Computed values

1. β-Ga2O3 (C2/m), Pb on Ga's site, in its lowest form at each charge: DD-r2SCAN (remark: not checked against measurements) lowest eigenvalue of the elastic dipole tensor in charge state -1, with the Fermi level at the VBM (positive for lattice expansion) 20.9 eV, P_2 (principal elastic dipole components ordered P_1 ≤ P_2 ≤ P_3, positive = expansive), q = -1, E_F = E_VBM 22.5 eV, maximum principal elastic dipole, charge -1, E_F − E_VBM = 0 (positive for expansion) 28.8 eV
2. α-quartz SiO2 (P3221), As on Si's site next to interstitial H, in its lowest form at each charge: HSE06 hybrid DFT (remark: the pair may not be bound; not checked against measurements) lowest eigenvalue of the elastic dipole tensor in charge state -2, with the Fermi level at the VBM (positive for lattice expansion) -5.7 eV, P_2 (principal elastic dipole components ordered P_1 ≤ P_2 ≤ P_3, positive = expansive), q = -2, E_F = E_VBM 8.4 eV, maximum principal elastic dipole, charge -2, E_F − E_VBM = 0 (positive for expansion) 16.6 eV
3. diamond cubic Si (Fd-3m), Zn on Si's site next to interstitial Cu, in its lowest form at each charge: r2SCAN meta-GGA lowest principal value of the force dipole tensor at defect charge q = 0 (positive when it dilates the crystal) -1.1 eV, median of the three elastic dipole tensor eigenvalues for the defect with charge 0 (positive when the crystal tends to expand) 4.8 eV, highest principal component of the elastic dipole tensor, P_max (charge state 0, positive for expansion of the host) 8.2 eV
4. polar orthorhombic HfO2 (Pca21), carbon dopant on an oxygen site, in its lowest form at each charge: DD-r2SCAN (remark: the supercell may bias an open shell's anisotropy; not checked against measurements) lowest eigenvalue of the elastic dipole tensor in charge state +1, with the Fermi level at the VBM (positive for lattice expansion) -9.5 eV, P_2 (principal elastic dipole components ordered P_1 ≤ P_2 ≤ P_3, positive = expansive), q = +1, E_F = E_VBM 8.8 eV, maximum principal elastic dipole, charge +1, E_F − E_VBM = 0 (positive for expansion) 17.0 eV
5. alpha-GaN, defect pair of a fluorine dopant on a nitrogen site and an arsenic dopant on a nitrogen site, in its lowest form at each charge: HSE06 hybrid DFT (remark: not checked against measurements) lowest principal value of the force dipole tensor at defect charge q = 0 (positive when it dilates the crystal) 17.2 eV, median of the three elastic dipole tensor eigenvalues for the defect with charge 0 (positive when the crystal tends to expand) 30.6 eV, highest principal component of the elastic dipole tensor, P_max (charge state 0, positive for expansion of the host) 36.3 eV
6. argutite (GeO2), zinc dopant on a germanium site, in its lowest form at each charge: DD-r2SCAN (remark: not checked against measurements) lowest eigenvalue of the elastic dipole tensor in charge state -2, with the Fermi level at the VBM (positive for lattice expansion) 8.4 eV, P_2 (principal elastic dipole components ordered P_1 ≤ P_2 ≤ P_3, positive = expansive), q = -2, E_F = E_VBM 14.7 eV, maximum principal elastic dipole, charge -2, E_F − E_VBM = 0 (positive for expansion) 17.4 eV
7. B1 MgO, carbon dopant on an oxygen site, in its lowest form at each charge: DD-r2SCAN (remark: the supercell may bias an open shell's anisotropy; not checked against measurements) lowest principal value of the force dipole tensor at defect charge q = 0 (positive when it dilates the crystal) 5.2 eV, median of the three elastic dipole tensor eigenvalues for the defect with charge 0 (positive when the crystal tends to expand) 5.2 eV, highest principal component of the elastic dipole tensor, P_max (charge state 0, positive for expansion of the host) 12.7 eV
8. alpha-Al2O3, arsenic dopant on an oxygen site, in its lowest form at each charge: r2SCAN meta-GGA (remark: not checked against measurements) lowest eigenvalue of the elastic dipole tensor in charge state +1, with the Fermi level at the VBM (positive for lattice expansion) 21.4 eV, P_2 (principal elastic dipole components ordered P_1 ≤ P_2 ≤ P_3, positive = expansive), q = +1, E_F = E_VBM 27.9 eV, maximum principal elastic dipole, charge +1, E_F − E_VBM = 0 (positive for expansion) 44.9 eV
9. wurtzite AlN, palladium dopant on an aluminum site, in its lowest form at each charge: r2SCAN meta-GGA (remark: not checked against measurements) lowest principal value of the force dipole tensor at defect charge q = 0 (positive when it dilates the crystal) 9.1 eV, median of the three elastic dipole tensor eigenvalues for the defect with charge 0 (positive when the crystal tends to expand) 9.1 eV, highest principal component of the elastic dipole tensor, P_max (charge state 0, positive for expansion of the host) 10.0 eV
10. 4H-SiC, defect pair of a vacancy on the carbon sublattice and a boron dopant on a carbon site, in its lowest form at each charge: HSE06 hybrid DFT (remark: not checked against measurements) lowest eigenvalue of the elastic dipole tensor in charge state -1, with the Fermi level at the VBM (positive for lattice expansion) -10.7 eV, P_2 (principal elastic dipole components ordered P_1 ≤ P_2 ≤ P_3, positive = expansive), q = -1, E_F = E_VBM -0.6 eV, maximum principal elastic dipole, charge -1, E_F − E_VBM = 0 (positive for expansion) 22.3 eV
11. cubic InP (F-43m), defect pair of an oxygen dopant on a phosphorus site and an oxygen dopant on a phosphorus site, in its lowest form at each charge: DD-r2SCAN lowest eigenvalue of the elastic dipole tensor in charge state +2, with the Fermi level at the VBM (positive for lattice expansion) -14.3 eV, P_2 (principal elastic dipole components ordered P_1 ≤ P_2 ≤ P_3, positive = expansive), q = +2, E_F = E_VBM -10.1 eV, maximum principal elastic dipole, charge +2, E_F − E_VBM = 0 (positive for expansion) -3.7 eV
12. sinoite (Si2N2O), oxygen divacancy, in its lowest form at each charge: DD-r2SCAN (remark: not checked against measurements) lowest principal value of the force dipole tensor at defect charge q = 0 (positive when it dilates the crystal) -38.0 eV, median of the three elastic dipole tensor eigenvalues for the defect with charge 0 (positive when the crystal tends to expand) -10.5 eV, highest principal component of the elastic dipole tensor, P_max (charge state 0, positive for expansion of the host) -7.1 eV
13. ZnGaInO4 (P2/m), phosphorus dopant on an oxygen site, with its cations ordered, in its lowest form at each charge: r2SCAN meta-GGA (remark: not checked against measurements) lowest eigenvalue of the elastic dipole tensor in charge state -1, with the Fermi level at the VBM (positive for lattice expansion) 16.9 eV, P_2 (principal elastic dipole components ordered P_1 ≤ P_2 ≤ P_3, positive = expansive), q = -1, E_F = E_VBM 18.4 eV, maximum principal elastic dipole, charge -1, E_F − E_VBM = 0 (positive for expansion) 19.1 eV
14. hcp Co, niobium–vacancy pair, in the lowest form on its migration path: DFT (PBEsol) (remark: a rival form or path lies close; the same calculation in RPBE missed its lab check) lowest eigenvalue of the elastic dipole tensor (positive for lattice expansion) -1.5 eV, intermediate principal elastic dipole component (sign convention: positive = expansive) 1.1 eV, P_1 (elastic dipole principal values ordered P_1 ≥ P_2 ≥ P_3, positive for dilatation of the crystal) 5.4 eV
15. rhombohedral AlLaO3 (R-3c), germanium dopant on an aluminum site, in its lowest form at each charge: HSE06 hybrid DFT (remark: rough, as the host's stress is far from linear; not checked against measurements) lowest eigenvalue of the elastic dipole tensor in charge state +1, with the Fermi level at the VBM (positive for lattice expansion) 1.8 eV, P_2 (principal elastic dipole components ordered P_1 ≤ P_2 ≤ P_3, positive = expansive), q = +1, E_F = E_VBM 2.1 eV, maximum principal elastic dipole, charge +1, E_F − E_VBM = 0 (positive for expansion) 2.1 eV
16. bixbyite In2O3, iron dopant on an indium site, in its lowest form at each charge: DD-r2SCAN (remark: the supercell may bias an open shell's anisotropy; not checked against measurements) lowest eigenvalue of the elastic dipole tensor in charge state +2, with the Fermi level at the VBM (positive for lattice expansion) -11.7 eV, P_2 (principal elastic dipole components ordered P_1 ≤ P_2 ≤ P_3, positive = expansive), q = +2, E_F = E_VBM -11.7 eV, maximum principal elastic dipole, charge +2, E_F − E_VBM = 0 (positive for expansion) -5.7 eV
17. hexagonal La2O3, tin dopant on a lanthanum site, in its lowest form at each charge: r2SCAN meta-GGA (remark: not checked against measurements) lowest eigenvalue of the elastic dipole tensor in charge state +1, with the Fermi level at the VBM (positive for lattice expansion) -7.2 eV, P_2 (principal elastic dipole components ordered P_1 ≤ P_2 ≤ P_3, positive = expansive), q = +1, E_F = E_VBM -7.2 eV, maximum principal elastic dipole, charge +1, E_F − E_VBM = 0 (positive for expansion) 2.1 eV
18. Nb (Im-3m), aluminum–vacancy pair, in the lowest form on its migration path: DFT (PBEsol) (remark: a rival form or path lies close; this method missed its lab check) lowest eigenvalue of the elastic dipole tensor (positive for lattice expansion) -12.9 eV, intermediate principal elastic dipole component (sign convention: positive = expansive) -12.9 eV, P_1 (elastic dipole principal values ordered P_1 ≥ P_2 ≥ P_3, positive for dilatation of the crystal) -9.3 eV
19. diamond-cubic Ge (Fd-3m), Mg on Ge's site, in its lowest form at each charge: DD-r2SCAN lowest eigenvalue of the elastic dipole tensor in charge state -1, with the Fermi level at the VBM (positive for lattice expansion) 0.5 eV, P_2 (principal elastic dipole components ordered P_1 ≤ P_2 ≤ P_3, positive = expansive), q = -1, E_F = E_VBM 7.4 eV, maximum principal elastic dipole, charge -1, E_F − E_VBM = 0 (positive for expansion) 7.4 eV
20. monoclinic ZrO2, tungsten at an interstitial site, in the lowest form on its migration path: r2SCAN meta-GGA (remark: a rival form or path lies close; not checked against measurements) lowest eigenvalue of the elastic dipole tensor in charge state +2, with the Fermi level at the VBM (positive for lattice expansion) 8.6 eV, P_2 (principal elastic dipole components ordered P_1 ≤ P_2 ≤ P_3, positive = expansive), q = +2, E_F = E_VBM 20.3 eV, maximum principal elastic dipole, charge +2, E_F − E_VBM = 0 (positive for expansion) 21.9 eV
21. WC-type TaN, beryllium dopant on a tantalum site: r2SCAN meta-GGA (remark: not checked against measurements) lowest eigenvalue of the elastic dipole tensor (positive for lattice expansion) -6.4 eV, intermediate principal elastic dipole component (sign convention: positive = expansive) -6.4 eV, P_1 (elastic dipole principal values ordered P_1 ≥ P_2 ≥ P_3, positive for dilatation of the crystal) -5.9 eV
22. Rh (Fm-3m), Pt on Rh's site next to a vacancy of Rh, in the lowest form on its migration path: r2SCAN meta-GGA (remark: a rival form or path lies close; the same calculation in PBEsol missed its lab check) lowest eigenvalue of the elastic dipole tensor (positive for lattice expansion) -6.2 eV, intermediate principal elastic dipole component (sign convention: positive = expansive) -6.2 eV, P_1 (elastic dipole principal values ordered P_1 ≥ P_2 ≥ P_3, positive for dilatation of the crystal) -6.0 eV
23. β-Si3N4, platinum at an interstitial site, in its lowest form at each charge: r2SCAN meta-GGA (remark: not checked against measurements) lowest eigenvalue of the elastic dipole tensor in charge state -2, with the Fermi level at the VBM (positive for lattice expansion) 4.8 eV, P_2 (principal elastic dipole components ordered P_1 ≤ P_2 ≤ P_3, positive = expansive), q = -2, E_F = E_VBM 4.8 eV, maximum principal elastic dipole, charge -2, E_F − E_VBM = 0 (positive for expansion) 13.8 eV
24. cassiterite (SnO2), nitrogen dopant on an oxygen site, in its lowest form at each charge: DD-r2SCAN (remark: the supercell may bias an open shell's anisotropy; not checked against measurements) lowest principal value of the force dipole tensor at defect charge q = 0 (positive when it dilates the crystal) 2.6 eV, median of the three elastic dipole tensor eigenvalues for the defect with charge 0 (positive when the crystal tends to expand) 4.4 eV, highest principal component of the elastic dipole tensor, P_max (charge state 0, positive for expansion of the host) 5.8 eV
25. cubic Y2O3, defect pair of hydrogen at an interstitial site and hydrogen at an interstitial site, in its lowest form at each charge: HSE06 hybrid DFT (remark: the pair may not be bound; not checked against measurements) lowest eigenvalue of the elastic dipole tensor in charge state +2, with the Fermi level at the VBM (positive for lattice expansion) 3.4 eV, P_2 (principal elastic dipole components ordered P_1 ≤ P_2 ≤ P_3, positive = expansive), q = +2, E_F = E_VBM 5.1 eV, maximum principal elastic dipole, charge +2, E_F − E_VBM = 0 (positive for expansion) 8.3 eV
26. cubic diamond (C), hydrogen at an interstitial site, in its lowest form at each charge: r2SCAN meta-GGA lowest eigenvalue of the elastic dipole tensor in charge state -1, with the Fermi level at the VBM (positive for lattice expansion) 2.3 eV, P_2 (principal elastic dipole components ordered P_1 ≤ P_2 ≤ P_3, positive = expansive), q = -1, E_F = E_VBM 2.3 eV, maximum principal elastic dipole, charge -1, E_F − E_VBM = 0 (positive for expansion) 41.6 eV
27. wurtzite ZnO (P63mc), Si on Zn's site next to a vacancy of Zn, in its lowest form at each charge: HSEsol (remark: not checked against measurements) lowest eigenvalue of the elastic dipole tensor in charge state +1, with the Fermi level at the VBM (positive for lattice expansion) -2.0 eV, P_2 (principal elastic dipole components ordered P_1 ≤ P_2 ≤ P_3, positive = expansive), q = +1, E_F = E_VBM -1.2 eV, maximum principal elastic dipole, charge +1, E_F − E_VBM = 0 (positive for expansion) 2.5 eV
28. zinc-blende AlAs, aluminum on the arsenic site, in its lowest form at each charge: HSE06 hybrid DFT (remark: not checked against measurements) lowest eigenvalue of the elastic dipole tensor in charge state -1, with the Fermi level at the VBM (positive for lattice expansion) 0.3 eV, P_2 (principal elastic dipole components ordered P_1 ≤ P_2 ≤ P_3, positive = expansive), q = -1, E_F = E_VBM 6.8 eV, maximum principal elastic dipole, charge -1, E_F − E_VBM = 0 (positive for expansion) 7.9 eV